SCAN+rVV10 run on orthorhombic MnCr6Al5 [Cmmm] (remark: doubtful: the run may have ended in a false, metastable or unconverged electronic or spin state) finished: density of states within about 0.4 eV of the Fermi level = 0.387 states/eV per atom, spin polarisation near the Fermi level = 2.20 %, largest spin moment on one atom = 2.839 μB
DFT (PBEsol) run on monoclinic HfTiTa2Si8 [P2] finished: density of states within about 0.4 eV of the Fermi level = 0.272 states/eV per atom
AM05 run on hexagonal NbAuGa [P-6m2] finished: density of states within about 0.4 eV of the Fermi level = 0.643 states/eV per atom
DFT-LDA run on trigonal Ni8AuInSn2 [P3m1] finished: density of states within about 0.4 eV of the Fermi level = 0.897 states/eV per atom
MGGAC run on W2O5 [C2/c], -3% biaxial strain in the (001) plane finished: density of states within about 0.4 eV of the Fermi level = 0.314 states/eV per atom
DFT (PBEsol) run on tetragonal Mo3Co4Ni5 [P4/mmm], uniaxially strained by -2.25% along [110], zero transverse strain finished: density of states within about 0.4 eV of the Fermi level = 1.240 states/eV per atom, energy relative to the unstrained cell = 8.254 meV/atom, uniaxial stress, positive in tension = -10.69 GPa
TPSS run on rhombohedral LiRuO3 [R-3c] finished: density of states within about 0.4 eV of the Fermi level = 0.614 states/eV per atom
HSE12 run on Ir2AuCu21 [P2/m] finished: density of states within about 0.4 eV of the Fermi level = 0.274 states/eV per atom
HSEsol+SOC run on Mg2ZrTaN4 [Imma], Imma order with 62% unlike pairs finished: density of states within about 0.4 eV of the Fermi level = 0.118 states/eV per atom
r²SCAN+rVV10 run on hexagonal TaW3Se8 [P-6m2], +0.8% isotropic strain within the (0001) plane finished: density of states within about 0.4 eV of the Fermi level = 0.197 states/eV per atom
DFT (PBEsol) run on tetragonal Sr6AlGaO2 [P4/mmm], P4/mmm ordering, 67% unlike pairs finished: density of states within about 0.4 eV of the Fermi level = 0.705 states/eV per atom, energy relative to the Fm-3m order = -0.182 meV/atom
HSE06 hybrid DFT run on hexagonal Laves phase Mn2Co3Ge [P6_3/mmc], -1% isotropic strain within the (11-20) plane finished: density of states within about 0.4 eV of the Fermi level = 0.307 states/eV per atom, spin polarisation near the Fermi level = -14.39 %, largest spin moment on one atom = 4.168 μB, energy relative to the unstrained cell = 2.157 meV/atom, mean in-plane stress, positive in tension = -2.758 GPa
r²SCAN+rVV10 run on monoclinic ZrTi3Co2Ni2Ge4 [Pm] finished: density of states within about 0.4 eV of the Fermi level = 0.681 states/eV per atom
rSCAN run on W3Si5C8 [P3m1] finished: density of states within about 0.4 eV of the Fermi level = 0.341 states/eV per atom
r2SCAN meta-GGA run on Y5Nb2O12 [C2/m] finished: density of states within about 0.4 eV of the Fermi level = 0.081 states/eV per atom
r2SCAN meta-GGA run on trigonal Hf3Zr6Ti3Fe2Se4 [P31m], at p = 3 GPa finished: density of states within about 0.4 eV of the Fermi level = 0.708 states/eV per atom
MVS run on tetragonal CoNiGa2 [P4/mmm], P4/mmm ordering, 33% unlike pairs finished: density of states within about 0.4 eV of the Fermi level = 0.479 states/eV per atom
MVS run on monoclinic Nb2MoWSe8 [Pm], +2% isotropic strain within the (001) plane (remark: doubtful: the cells may differ in a second way, such as a distortion that only some of them made, so their differences needn't come from the stated change) finished: density of states within about 0.4 eV of the Fermi level = 0.394 states/eV per atom
r²SCAN+rVV10 run on trigonal InAlWS6 [P-31c] finished: density of states within about 0.4 eV of the Fermi level = 0.241 states/eV per atom
r²SCAN+D3(BJ)-ATM run on orthorhombic Nb2Pd2GeSi [Pmc2_1] finished: density of states within about 0.4 eV of the Fermi level = 0.535 states/eV per atom
DFT-LDA run on monoclinic Cr2HfZr2S8 [C2/m] finished: density of states within about 0.4 eV of the Fermi level = 0.409 states/eV per atom, spin polarisation near the Fermi level = 5.37 %, largest spin moment on one atom = 2.535 μB
HSE06 hybrid DFT run on trigonal Pb3Ag2Zn2P4 [P-3m1] finished: density of states within about 0.4 eV of the Fermi level = 0.105 states/eV per atom
r²SCAN+rVV10 run on orthorhombic LuGeTe4 [Cmc2_1], at p = 1.5 GPa finished: density of states within about 0.4 eV of the Fermi level = 0.378 states/eV per atom
r²SCAN+rVV10 run on monoclinic Mn6Fe3Co2Ni [Cm], +1% isotropic strain within the (001) plane finished: density of states within about 0.4 eV of the Fermi level = 1.288 states/eV per atom
DFT-LDA run on Y2Co6Al3B [P-6m2] finished: density of states within about 0.4 eV of the Fermi level = 1.065 states/eV per atom, largest spin moment on one atom = 0.000 μB
HSE06 hybrid DFT run on Yb3Ag2HgGe3 [Ima2] finished: density of states within about 0.4 eV of the Fermi level = 0.547 states/eV per atom
DFT (PBEsol) run on monoclinic TaV2Rh3Ni6 [C2/m], +4.5% isotropic strain within the (100) plane finished: density of states within about 0.4 eV of the Fermi level = 1.028 states/eV per atom, energy relative to the unstrained cell = 66.42 meV/atom, mean in-plane stress, positive in tension = 17.95 GPa
SCAN run on tetragonal NiCu4 [P4_2/m] finished: density of states within about 0.4 eV of the Fermi level = 0.480 states/eV per atom
rev-vdW-DF2 run on trigonal Hf4VS9Te [P3m1], in the Hf4ZrS9Te lattice finished: density of states within about 0.4 eV of the Fermi level = 0.299 states/eV per atom, spin polarisation near the Fermi level = 58.52 %, largest spin moment on one atom = 1.254 μB
r²SCAN+rVV10 run on rhombohedral Co3AgAu2Sb6 [R-3] finished: density of states within about 0.4 eV of the Fermi level = 0.604 states/eV per atom
HSE06 hybrid DFT run on Fe5Co6Pb [Immm], on the lattice of Fe5Co6Ga finished: density of states within about 0.4 eV of the Fermi level = 0.119 states/eV per atom, spin polarisation near the Fermi level = 67.79 %, largest spin moment on one atom = 3.288 μB
r2SCAN meta-GGA run on PuRu2 [P63/mmc] (remark: doubtful) finished: density of states within about 0.4 eV of the Fermi level = 1.378 states/eV per atom, spin polarisation near the Fermi level = 46.51 %, shear modulus (Hill average) = 22.72 GPa, Young's modulus (Hill average) = 65.23 GPa, elastic constant C11 = 228.2 GPa, elastic constant C12 = 155.7 GPa